Crystal	Space group	System	Theory	Result
Ca5AuSn4	P4/mmm	119Sn Mössbauer spectrum	r2SCAN	⟨δ⟩ relative to CaSnO₃ or SnO₂ 2.21 mm/s
K₂MoO₄	#12	-	r2SCAN	bulk-to-shear modulus ratio 3.06; speed of sound (longitudinal) 3.88 km s⁻¹; speed of sound (transverse waves) 1.85 km s⁻¹; mean sound speed 2.08 km s⁻¹; Debye temperature θ_D 236 K; lower limit of lattice thermal conductivity 0.61 W/mK
Sr₃WO₆	#12	-	r2SCAN shifted to the HSE06 gap	refractive index along the b axis at 589 nm 2.02; refractive index at 589 nm in a direction 22° from the a axis 2.03; refractive index at 56° from [001] at a wavelength of 589 nm 2.05
Y₂HfN₃	#164	-	r2SCAN	wavelength of the dip in R(λ) 550 nm; reflectivity at the dip 2 %